Q: What does PBEsol+DMFT give for CuFeN (P4/nmm, no. 129) (pressurized to 8 GPa)?
A: The long-time d-shell moment in the paramagnet (maximum over sites) is 3.259 Bohr magnetons and the maximum short-time (τ = 0) d-shell moment is 3.467 Bohr magnetons.

Task: estimate the PBEsol+DMFT result for PdV (Pmma, no. 51).
Answer: long-time d-shell moment in the paramagnet (maximum over sites) 0.799 Bohr magnetons, maximum short-time (τ = 0) d-shell moment 2.121 Bohr magnetons and quasiparticle mass enhancement factor m*/m_b 1.726

Q: What does PBEsol+DMFT give for Y2NiZn (P4/mmm)?
A: The long-time d-shell moment in the paramagnet (maximum over sites) is 0.065 Bohr magnetons, the maximum short-time (τ = 0) d-shell moment is 1.017 Bohr magnetons and the quasiparticle mass enhancement factor m*/m_b is 1.101.

Task: estimate the PBEsol+DMFT result for CaCuO2 (P4/mmm) (+3% biaxial strain in the (100) plane, other dimensions held).
Answer: long-time d-shell moment in the paramagnet (maximum over sites) 0.269 Bohr magnetons, maximum short-time (τ = 0) d-shell moment 0.800 Bohr magnetons and quasiparticle mass enhancement factor m*/m_b 2.261